DFT (LDA) gives NbNi<sub>5</sub> (#216) (at 2 GPa) a volume per atom of 11 Å³/atom.